LaMg4Cu in P-62m by phonons alone in r²SCAN, at 300 K -> electron MFP at 300 K (r²SCAN, incl. SOC correction if any) 5.2 nm, resistivity due to electron-phonon scattering at 300 K 38.11 micro-ohm cm
Co3Ga2La in P6/mmm, No. 191 by r2SCAN meta-GGA -> maximum local magnetic moment 1.81 Bohr magnetons, saturation magnetization 0.00 T, magnitude of the spin polarization at the Fermi level 0.00 %, lowest energy among non-FM spin configurations, referenced to FM -13 meV per magnetic atom
MoNbTe4 in P-6m2, No. 187, wavelength: 3540, thickness: 10 by r2SCAN meta-GGA -> plasma energy (minimum over polarisation directions) 0.81 eV, intermediate principal plasma energy normalized to the largest 1, photon-energy span of the optically clear window above the lowest-lying plasmon mode 0.12 eV, reflectance at 3540 nm 68 %, −ε′/ε″ (3540 nm) 1.06, L* colour parameter 72
AlTa7N8 in Fm-3m by r2SCAN meta-GGA -> total magnetic moment per atom 0.00 μB per atom
gasparite-(La) (lanthanum arsenate) by G0W0 with spin-orbit coupling -> calculated band gap 7.32 eV
CrFeO6Te in P4_2nm, No. 102, temperature: 300, mass of: Te, mass: 54.0 by Boltzmann equation in r²SCAN+U, with Te's mass set to 54 (remark: without scattering by spins) -> r2SCAN+U phonon thermal conductivity in the b direction at 300 K from the Boltzmann transport equation with one element's atomic mass changed 24.98 W m⁻¹ K⁻¹, c-axis lattice thermal conductivity at 300 K from the Boltzmann transport equation in r2SCAN+U with the atomic mass of one element modified 30.62 W m⁻¹ K⁻¹
PdSc4Zn3 in P4/mmm, No. 123 by phonons alone in r²SCAN, at 300 K -> electron MFP at 300 K (r²SCAN, incl. SOC correction if any) 4.9 nm, resistivity due to electron-phonon scattering at 300 K 25.00 micro-ohm cm
Sc2SnI2 in R-3m by r2SCAN meta-GGA -> ΔEf -1.10 eV atom⁻¹